Computed values

Si(111) surface with each topmost Si atom bonded to one F atom, etch step (*Si)2SiF2 + HCl(g) → (*Si)SiClF2 + *SiH (HCl breaking the Si-Si back bond; once the site has reacted with 1 F2), cell area 1.15 nm²; r2SCAN+rVV10 (remark: an adsorbed atom starts beneath the surface; other bonds change too); Δμ_z per cell (surface with adsorbed products − initial surface, z pointing out of the surface) 0.05 e Å
α-cristobalite SiO2(101) at a hydroxyl coverage of 4.9 nm⁻² (one OH per silanol Si), reaction O-SiH2I* + H → O-SiH2* + HI (ligand's removal by a hydrogen atom; following O-H* + SiH2I2 → O-SiH2I* + HI; the grafted Si is bonded to one O of the surface), cell area 1.63 nm²; r2SCAN+rVV10; net change over the step in the simulation cell's out-of-plane dipole (positive outwards, initial surface to final surface, any gas-phase product removed) 0.01 e Å